DFT results

| Formula | Symmetry | System | Method | Result |
|---|---|---|---|---|
| Zn16Ti15WO48 | R3 | - | r²SCANh | calculated band gap including spin-orbit coupling 1.34 eV; density 5.48 g/cm³; formation energy ΔE_cp relative to the most competing phases 25 meV/atom |
| W4PoTe11O48 | P-1 | - | r²SCANh | calculated band gap including spin-orbit coupling 2.71 eV; density 6.85 g/cm³; formation energy ΔE_cp relative to the most competing phases 38 meV/atom |
| TlCu12In6Al5S24 | P1 | - | r²SCANh | calculated band gap including spin-orbit coupling 1.48 eV; density 4.41 g/cm³; formation energy ΔE_cp relative to the most competing phases 6 meV/atom |
| Mg6Cd2InSe9 | P1 | - | HSEsol | calculated band gap including spin-orbit coupling 0.96 eV; density 4.12 g/cm³; formation energy ΔE_cp relative to the most competing phases 74 meV/atom |
| Pb8Ti15TcO39N | Cm | gap: HSE06, wavelength: 589, thickness: 500 | HSE06 (with r²SCAN's spin-orbit coupling added) | calculated band gap including spin-orbit coupling 2.53 eV; calculated offset of the smallest direct gap above the band gap in the presence of spin-orbit interaction 0.01 eV |
| AgAu3Sc4O8 | P63/mmc | - | DFT-HSE06 | calculated band gap including spin-orbit coupling 2.82 eV; density 7.55 g/cm³; formation energy ΔE_cp relative to the most competing phases 4 meV/atom |
| K24Bi7AuCl48 | P-1 | - | HSEsol | calculated band gap including spin-orbit coupling 2.22 eV; density 2.96 g/cm³; formation energy ΔE_cp relative to the most competing phases 11 meV/atom |
| Tl32BiO3(PO4)(P2O7)7 | P3m1 | - | DFT-HSE06 | calculated band gap including spin-orbit coupling 2.17 eV |
| Li11AuZr4Nb4Te8O48 | P1 | - | r²SCANh | calculated band gap including spin-orbit coupling 2.09 eV; density 5.50 g/cm³; formation energy ΔE_cp relative to the most competing phases 36 meV/atom |
| Mg31HgSe31 | P4mm | - | DFT-HSE06 | calculated band gap including spin-orbit coupling 2.61 eV |
| GeSi17C18 | Pm | - | HSE06+D3 | calculated band gap including spin-orbit coupling 3.03 eV; formation energy ΔE_cp relative to the most competing phases 21 meV/atom |
| Ag6AuSc5(SeO4)12 | C2/m | - | HSEsol | calculated band gap including spin-orbit coupling 2.19 eV; density 4.28 g/cm³; formation energy ΔE_cp relative to the most competing phases 31 meV/atom |
| Sr4Bi2ScAlO12 | P-1 | - | DFT-HSE06 | calculated band gap including spin-orbit coupling 3.13 eV |
| Lu2Hf3S9 | C2/m | - | DFT-HSE06 | calculated band gap including spin-orbit coupling 2.29 eV |
| Mg8Cd16Zn7PdO32 | C2/m | - | r²SCANh | calculated band gap including spin-orbit coupling 0.73 eV; density 7.08 g/cm³; formation energy ΔE_cp relative to the most competing phases 95 meV/atom |
| Mg20PdZr9O40 | C2/m | - | PBE0 | calculated band gap including spin-orbit coupling 4.55 eV; density 3.82 g/cm³; formation energy ΔE_cp relative to the most competing phases 89 meV/atom |
| Ag5In5Sn2(SO4)12 | P2/m | - | DFT-HSE06 | calculated band gap including spin-orbit coupling 3.62 eV; density 3.98 g/cm³; formation energy ΔE_cp relative to the most competing phases 28 meV/atom |
| Mg12SbTe10I | P-42m | - | DFT-HSE06 | calculated band gap including spin-orbit coupling 2.66 eV |
| Zn3Be12GeSe16 | I-43m | - | r²SCANh | calculated band gap including spin-orbit coupling 1.81 eV; density 4.50 g/cm³; formation energy ΔE_cp relative to the most competing phases 88 meV/atom |
| PbCu16Zn8Ge7S32 | P-4 | - | r²SCANh | calculated band gap including spin-orbit coupling 1.06 eV; density 4.53 g/cm³; formation energy ΔE_cp relative to the most competing phases 12 meV/atom |
| Zr8OsW15O64 | R3 | - | DFT-HSE06 | calculated band gap including spin-orbit coupling 2.19 eV |
| GeSi11C12 | R3m | - | HSE06+D3 | calculated band gap including spin-orbit coupling 3.22 eV; density 3.57 g/cm³; formation energy ΔE_cp relative to the most competing phases 30 meV/atom |
| Ba24Sb7H(BO3)8 | Cm | - | HSEsol | calculated band gap including spin-orbit coupling 0.84 eV; density 5.03 g/cm³; formation energy ΔE_cp relative to the most competing phases 18 meV/atom |
| W4(AsN2)(N3)23 | P1 | - | HSE06+D3 | calculated band gap including spin-orbit coupling 1.92 eV; density 2.60 g/cm³; formation energy ΔE_cp relative to the most competing phases 778 meV/atom |
| CuIn2Al2F15 | P-1 | - | DFT-HSE06 | calculated band gap including spin-orbit coupling 3.74 eV |
| Sr7Sn23Sb2O32 | P1 | - | DFT-HSE06 | calculated band gap including spin-orbit coupling 1.44 eV; formation energy ΔE_cp relative to the most competing phases 115 meV/atom |
| CrNb4V2SiO20 | P-4 | - | DFT-r2SCAN | calculated band gap including spin-orbit coupling 2.19 eV |
| Zn19SnTe20 | I-4 | - | DFT-HSE06 | calculated band gap including spin-orbit coupling 1.36 eV |
| In15AlN16 | I-43m | - | DFT-HSE06 | calculated band gap including spin-orbit coupling 0.72 eV |
| Li11AgZr4Nb4Te8O48 | P1 | - | r²SCANh | calculated band gap including spin-orbit coupling 2.79 eV; density 5.34 g/cm³; formation energy ΔE_cp relative to the most competing phases 16 meV/atom |
| FeIn15P16 | I-43m | - | DFT-HSE06 | calculated band gap including spin-orbit coupling 1.30 eV |
| AgPb2Nb3O10 | P3m1 | - | DFT-HSE06 | calculated band gap including spin-orbit coupling 1.64 eV |